{"compound": "Nb2RhIrSn2", "space_group": "Pm", "method": "DFT (r2SCAN)", "volume [Å³/atom]": 19.7}
{"compound": "TiV₂B₂", "space_group": "P4/mbm", "method": "DFT (r2SCAN)", "volume [Å³/atom]": 10.3}
{"compound": "La(SeO₃)F", "space_group": "P2₁/c", "method": "DFT (r2SCAN)", "volume [Å³/atom]": 15.2}
{"compound": "Ba2In4Ga3Bi", "space_group": "P-4m2", "method": "DFT (r2SCAN)", "volume [Å³/atom]": 28.6}
{"compound": "Ce₂C₃ (dicerium tricarbide)", "space_group": "I-43d", "method": "DFT (r2SCAN)", "volume [Å³/atom]": 14.8}
{"compound": "Sr2YAlS5", "space_group": "Cmc21", "method": "DFT (r2SCAN)", "volume [Å³/atom]": 24.0}
{"compound": "TiAg₄Zn₅", "space_group": "P4/mmm", "method": "DFT (r2SCAN)", "volume [Å³/atom]": 15.5}
{"compound": "La₂CeTbN₄", "space_group": "P2/m", "method": "DFT (r2SCAN)", "volume [Å³/atom]": 16.8}
{"compound": "CoNi2", "space_group": "I4/mmm", "method": "DFT (r2SCAN)", "volume [Å³/atom]": 10.6}
{"compound": "AgGeCl3", "space_group": "R3c", "method": "r2SCAN+rVV10", "volume [Å³/atom]": 26.5}
{"compound": "Fr₃Ag₃Bi₂", "space_group": "R-3m", "method": "r2SCAN+rVV10", "volume [Å³/atom]": 39.0}
{"compound": "SrAg₂Te₂", "space_group": "C2/c", "method": "r2SCAN+rVV10", "volume [Å³/atom]": 30.3}
{"compound": "AlP₃", "space_group": "R-3m", "method": "DFT (r2SCAN)", "volume [Å³/atom]": 17.1}
{"compound": "Na6PtGe2", "space_group": "R-3m", "method": "DFT (r2SCAN)", "volume [Å³/atom]": 24.1}
{"compound": "C₁₁H₁₅Cl₂NO₆", "space_group": "P-1", "method": "r2SCAN+rVV10", "volume [Å³/atom]": 9.2}
{"compound": "Pd5Ge", "space_group": "C2/m", "method": "DFT (r2SCAN)", "volume [Å³/atom]": 14.9}
{"compound": "LaPd₆Sn", "space_group": "P4/mmm", "method": "DFT (r2SCAN)", "volume [Å³/atom]": 17.3}
{"compound": "EuAlF₆", "space_group": "Fm-3m", "method": "DFT (r2SCAN)", "volume [Å³/atom]": 16.4}
{"compound": "Nb4AgAu5", "space_group": "P4/mmm", "method": "DFT (r2SCAN)", "volume [Å³/atom]": 17.4}
{"compound": "La₃ScS₆", "space_group": "R-3", "method": "r2SCAN+rVV10", "volume [Å³/atom]": 27.4}
{"compound": "TiCoZn₂", "space_group": "P2₁/m", "method": "DFT (r2SCAN)", "volume [Å³/atom]": 13.5}
{"compound": "SrPtH2Cl8", "space_group": "P-1", "method": "r2SCAN+rVV10", "volume [Å³/atom]": 23.8}
{"compound": "Au14GaSb", "space_group": "Amm2", "method": "DFT (r2SCAN)", "volume [Å³/atom]": 18.2}
{"compound": "Mg₃Rh₄Ge", "space_group": "R-3m", "method": "DFT (r2SCAN)", "volume [Å³/atom]": 14.2}